DFT results

Q: What does r2SCAN with HSE06 band edges give for interstitial P in chalcopyrite Ga2AsP (I-42d)?
A: The emission linewidth at room temperature for electron capture by the 0 charge state is 0.28 eV.